Simulation summary

With EAM (force field), we obtain for TaW3Mo2 (space group Cm) (ε_[010] = -3%, uniaxial) an energy relative to the unstrained cell of 15.31 meV/atom and a uniaxial stress, positive in tension of -9.976 GPa.
Calculations on MoSeTe (space group P-3m1) ((0001)-plane biaxial strain: +3%, cell clamped out of plane) with PBE+D3(BJ) yield an energy relative to the unstrained cell of 21.58 meV/atom and a mean in-plane stress, positive in tension of 5.077 GPa.
Calculations on Zr4Al3 (space group P6/mmm) (biaxial ε∥ = +2.4%, (0001) plane) with EAM (force field) (remark: doubtful: it relaxed to a cell whose proportions differ from the given one's by over 8%) yield an energy relative to the unstrained cell of 12.26 meV/atom and a mean in-plane stress, positive in tension of 3.873 GPa.
With MACE-MPA-0 (machine-learned potential), we obtain for Ta2CrC3 (space group Immm) (biaxial ε∥ = +1%, (001) plane) an energy relative to the unstrained cell of 3.334 meV/atom and a mean in-plane stress, positive in tension of 5.094 GPa.
With Tersoff (force field), we obtain for 3C-SiC (space group F-43m) (+2.4% uniaxial strain along [110]) an energy relative to the unstrained cell of 8.879 meV/atom and a uniaxial stress, positive in tension of 11.66 GPa.
With GGA-PBEsol, we obtain for α-GeTe (space group R3m) (+1% uniaxial strain along [11-20]) an energy relative to the unstrained cell of 0.595 meV/atom and a uniaxial stress, positive in tension of 0.763 GPa.
Calculations on YTaAg3Ga3 (space group P-4m2) (biaxial ε∥ = +1.5%, (110) plane) with GGA-PBEsol yield an energy relative to the unstrained cell of 4.058 meV/atom and a mean in-plane stress, positive in tension of 2.412 GPa.
With PET-MAD-S 1.6 (machine-learned potential), we obtain for Ti9Nb (space group P-6m2) (ε_[0001] = +3%, uniaxial) an energy relative to the unstrained cell of 7.314 meV/atom and a uniaxial stress, positive in tension of 4.344 GPa.
Calculations on 2H-WSe2 (ε_[0001] = -3%, uniaxial) with GFN1-xTB (tight binding) yield an energy relative to the unstrained cell of 4.856 meV/atom and a uniaxial stress, positive in tension of -3.032 GPa.
Calculations on MnCoPd3Ni3 (space group P-4m2) (biaxial ε∥ = -3%, (001) plane) with CHGNet 0.3.0 (machine-learned potential) yield an energy relative to the unstrained cell of 9.819 meV/atom and a mean in-plane stress, positive in tension of -4.366 GPa.
With GFN1-xTB (tight binding), we obtain for ordered InP0.8As0.2 (space group Imm2) (+3% [010] uniaxial strain, lateral dimensions fixed) an energy relative to the unstrained cell of 7.335 meV/atom and a uniaxial stress, positive in tension of 2.870 GPa.
Calculations on a sheet of HfPtS4 (+1.5% biaxial strain in its plane) with RPBE yield an energy relative to the unstrained cell of 3.828 meV/atom and a mean in-plane stress, positive in tension of 1.147 N/m.
Calculations on Zn2Sn3O8 (space group P6_3mc) (biaxial ε∥ = -3%, (0001) plane) with rigid-ion Morse (force field) yield an energy relative to the unstrained cell of 23.53 meV/atom and a mean in-plane stress, positive in tension of -10.72 GPa.
Calculations on ordered NiGe0.125Si0.875 (space group Pm) (ε_[100] = +1.5%, uniaxial) with GFN1-xTB (tight binding) (remark: doubtful: it relaxed to a cell whose proportions differ from the given one's by over 8%) yield an energy relative to the unstrained cell of 0.242 meV/atom and a uniaxial stress, positive in tension of 0.832 GPa.
Calculations on hexagonal diamond Si (space group P6_3/mmc) (biaxial ε∥ = +3.6%, (0001) plane) with GGA-PBEsol yield an energy relative to the unstrained cell of 34.05 meV/atom and a mean in-plane stress, positive in tension of 7.180 GPa.
Calculations on ordered AlP0.5As0.5 (space group R3m) (ε_[0001] = -1.5%, uniaxial) with GFN1-xTB (tight binding) yield an energy relative to the unstrained cell of 1.692 meV/atom and a uniaxial stress, positive in tension of -1.681 GPa.
Calculations on Sn3Si (space group P-4m2) (-4.5% biaxial strain in the (100) plane) with GFN1-xTB (tight binding) yield an energy relative to the unstrained cell of 27.62 meV/atom and a mean in-plane stress, positive in tension of -2.819 GPa.
With GFN1-xTB (tight binding), we obtain for InGa5N6 (space group R3) (+0.8% biaxial strain in the (11-20) plane) an energy relative to the unstrained cell of 0.991 meV/atom and a mean in-plane stress, positive in tension of 1.451 GPa.
With PET-MAD-S 1.6 (machine-learned potential), we obtain for BaFe2PAs (space group I4mm) (+3% biaxial strain in the (110) plane, other dimensions held) an energy relative to the unstrained cell of 19.90 meV/atom and a mean in-plane stress, positive in tension of 5.409 GPa.
Calculations on MoGeSi (space group I4mm) ((001)-plane biaxial strain: +2%, cell clamped out of plane) with GGA-PBEsol yield an energy relative to the unstrained cell of 15.99 meV/atom and a mean in-plane stress, positive in tension of 8.828 GPa.
With GGA-PBE, we obtain for monoclinic HfO2 (space group P2_1/c) ((001)-plane biaxial strain: +2%, cell clamped out of plane) (remark: doubtful) an energy relative to the unstrained cell of 13.91 meV/atom.
Calculations on ordered Cd0.5Hg0.5S0.5Se0.5 (space group R3m) (biaxial ε∥ = -2%, (0001) plane) with GGA-PBEsol yield an energy relative to the unstrained cell of 6.489 meV/atom and a mean in-plane stress, positive in tension of -1.866 GPa.
With GGA-PBE, we obtain for a two-dimensional crystal of Bi2S3 (uniaxial ε = +3% along the shortest lattice translation) an energy relative to the unstrained cell of 5.079 meV/atom and a uniaxial stress, positive in tension of 1.945 N/m.
Calculations on demicheleite-(Cl) (BiSCl) (biaxial ε∥ = -1.5%, (001) plane) with PET-OMat-S+D3(BJ) (machine-learned potential) yield an energy relative to the unstrained cell of 1.204 meV/atom and a mean in-plane stress, positive in tension of -0.520 GPa.
Calculations on CuAu-ordered InGaSb2 (space group P-4m2) (+1% uniaxial strain along [110]) with GGA-PBEsol yield an energy relative to the unstrained cell of 0.354 meV/atom and a uniaxial stress, positive in tension of 0.419 GPa.
Calculations on GaAl2Sb3 (space group P3m1) ((10-10)-plane biaxial strain: +2.4%, cell clamped out of plane) with GGA-PBEsol yield an energy relative to the unstrained cell of 12.53 meV/atom and a mean in-plane stress, positive in tension of 2.765 GPa.
Calculations on CaHfO2F2 (space group R3m) (ε_[11-20] = -1.6%, uniaxial) with PET-OMAD-S (machine-learned potential) yield an energy relative to the unstrained cell of 1.480 meV/atom and a uniaxial stress, positive in tension of -2.464 GPa.
Calculations on ordered InP0.25As0.5Sb0.25 (space group R3m) ((0001)-plane biaxial strain: +3%, cell clamped out of plane) with GFN1-xTB (tight binding) yield an energy relative to the unstrained cell of 17.65 meV/atom and a mean in-plane stress, positive in tension of 3.058 GPa.
With CHGNet 0.3.0 (machine-learned potential), we obtain for CrTiHfN3 (space group I4mm) (applied [110]–[001] shear of +6.75%) an energy relative to the unstrained cell of 6.410 meV/atom and a shear stress of 3.040 GPa.
With GGA-PBEsol, we obtain for LaSb5O12 (space group R-3m) (biaxial ε∥ = +0.5%, (0001) plane) an energy relative to the unstrained cell of 0.422 meV/atom and a mean in-plane stress, positive in tension of 1.206 GPa.
Calculations on Al3PAs2 (space group I-4m2) (ε_[100] = +2.25%, uniaxial) with PBE+D3(BJ) yield an energy relative to the unstrained cell of 3.872 meV/atom and a uniaxial stress, positive in tension of 2.486 GPa.
Calculations on Cu3TeS3Cl (space group R3m) (biaxial ε∥ = -2.4%, (10-10) plane) with GGA-PBE yield an energy relative to the unstrained cell of 7.389 meV/atom and a mean in-plane stress, positive in tension of -2.316 GPa.